Calculated properties

KScSn2O6 (Pmm2), +0.75% biaxial strain in the (010) plane by GGA-PBE => V/N 14.2 Å³/atom
Ga2AlN2Sb (I-4m2) by PET-MAD-S 1.6 (machine-learned potential) => lowest optical-branch frequency at the BZ center (negative for an imaginary mode) -44.35 cm^-1